| Formula | Space group | System | Method | Surface formation energy [J m-2] |
|---|---|---|---|---|
| CsHf3SnSb4 | P6/mmm | (0001) surface, another cut | r2SCAN+rVV10 | 0.3 |
| LaWN3(111) surface | No. 33 | - | r2SCAN+rVV10 | 1.8 |
| ZnIn2Al2O7(11-20) surface | No. 160 | - | r²SCAN | 1.4 |
| CeSbH(10-12) surface | No. 194 | - | r2SCAN+rVV10 | 1.1 |
| RbLu4In5(001) surface | No. 123 | same orientation, cut at a different position | GGA-PBE | 0.4 |
| Ba2ZnAsN(100) surface | No. 123 | - | r2SCAN+rVV10 | 0.6 |
| CaRu2Si2 | I4/mmm | (001) surface, another cut | r²SCAN | 1.3 |
| LiZr4Se5(0001) surface | No. 160 | - | r²SCAN | 0.5 |